Calculated properties

An O atom (bonded to 1 In and 2 Ga at 1.91 to 2.28 Å) in amorphous InGaZnO4 (defect-free, quenched sample 8) was studied in HSE06 on r2SCAN geometries (remark: such values missed their lab check; a learned potential made the glass), where its C_Q(¹⁷O) equals -4.42 MHz.